Calculated properties

SrZn₂ [#194]
functional: HSE06 hybrid DFT
density of states within about 0.4 eV of the Fermi energy: 0.435 states/eV per atom

Hf5CuZn4 [P4/mmm], neutral Hf vacancy (site 1 of 3), 40-atom cell
functional: r²SCAN+SOC
density of states within about 0.4 eV of the Fermi energy: 0.762 states/eV per atom

Ba5Ag [P4/mmm], Mg substituting for Ag, 1 in 4
functional: MS-PBEl
density of states within about 0.4 eV of the Fermi energy: 1.451 states/eV per atom

NbWGeSi₃ [#99], V_W (q = 0) defect, 24 atoms per supercell
functional: HSE06 hybrid DFT
density of states within about 0.4 eV of the Fermi energy: 0.248 states/eV per atom

MgHg2Hf3Ti3Ag3 [Cmm2]
functional: HSE06 hybrid DFT
density of states within about 0.4 eV of the Fermi energy: 0.357 states/eV per atom
ΔH_mix relative to MgHfTiAg (P4mm) and HgHfTiAg (P4mm): -22.51 meV atom⁻¹

Ca₃LaPd₄ [#123], Sr_La defect, 1/4 substitution
functional: r2SCAN meta-GGA
density of states within about 0.4 eV of the Fermi energy: 0.326 states/eV per atom

Ni6InSn [P-6m2]
functional: r2SCAN meta-GGA
density of states within about 0.4 eV of the Fermi energy: 1.043 states/eV per atom

YTi₂Rh₂ [#139], Hᵢ (q = 0) defect, 25 atoms per supercell
functional: HSE06 hybrid DFT
density of states within about 0.4 eV of the Fermi energy: 0.699 states/eV per atom

Ca₂Pt₃CuGa₄ [#115]
functional: HISS
density of states within about 0.4 eV of the Fermi energy: 0.347 states/eV per atom

Ba₂RhAuN [#123]
functional: DFT-LDA
density of states within about 0.4 eV of the Fermi energy: 0.379 states/eV per atom

Ta2WN3 [P31m], Nb substituting for Ta, 1 in 12
functional: TASK
remark: doubtful: the cell's symmetry or starting geometry may have kept it from a lower structure
density of states within about 0.4 eV of the Fermi energy: 0.447 states/eV per atom

Au3Zn [P-6m2]
functional: HSE06 hybrid DFT
remark: doubtful
density of states within about 0.4 eV of the Fermi energy: 0.335 states/eV per atom

LaPdGa2Al4 [P4/mmm], neutral Ga-on-Al antisite, 32-atom cell
functional: HSE06 hybrid DFT
density of states within about 0.4 eV of the Fermi energy: 0.180 states/eV per atom

La₈AsTe₄S₃ [#166], O_S defect, 1/6 substitution
functional: r2SCAN meta-GGA
density of states within about 0.4 eV of the Fermi energy: 0.441 states/eV per atom

CoAl₅ [#140], Fe_Co defect, 1/4 substitution
functional: DFT (PBEsol)
density of states within about 0.4 eV of the Fermi energy: 0.401 states/eV per atom

SnW₂MoS₈ [#25], Sb_W defect (site 1 of 2), 1/4 substitution
functional: rVV10
density of states within about 0.4 eV of the Fermi energy: 0.331 states/eV per atom

Fe5Co4Ni [P4/m], neutral Fe vacancy (next to 8 Co), 30-atom cell
functional: r2SCAN meta-GGA
density of states within about 0.4 eV of the Fermi energy: 0.547 states/eV per atom
spin polarization around the Fermi energy: -54.23 %
total magnetization of the cell: 64.55 μ_B
largest atomic spin magnetic moment: 2.999 μ_B

Ta₃Nb₅As₃P₅ [#8], P_As (q = 0) defect (site 2 of 3), 32 atoms per supercell
functional: DFT (PBEsol)
density of states within about 0.4 eV of the Fermi energy: 0.226 states/eV per atom

Zr4C3P [P63/mmc]
functional: r2SCAN meta-GGA
density of states within about 0.4 eV of the Fermi energy: 0.193 states/eV per atom

SnAsTe₃ [#2], Bi_Te defect (4-fold site), 1/18 substitution
functional: SOGGA
remark: doubtful: the cells may differ in a second way, such as a distortion that only some of them made, so their differences needn't come from the stated change
density of states within about 0.4 eV of the Fermi energy: 0.323 states/eV per atom

BaMgGa [#129]
functional: WC
density of states within about 0.4 eV of the Fermi energy: 0.719 states/eV per atom

HfTa₂Nb₂ [#166]
functional: optB88-vdW
density of states within about 0.4 eV of the Fermi energy: 1.378 states/eV per atom

LaFeCoB₂ [#119], V_Fe (q = 0) defect, 25 atoms per supercell
functional: r2SCAN meta-GGA
density of states within about 0.4 eV of the Fermi energy: 0.565 states/eV per atom

MgFeNi₂C [#123]
functional: rev-vdW-DF2
density of states within about 0.4 eV of the Fermi energy: 0.747 states/eV per atom
spin polarization around the Fermi energy: -5.47 %
largest atomic spin magnetic moment: 0.316 μ_B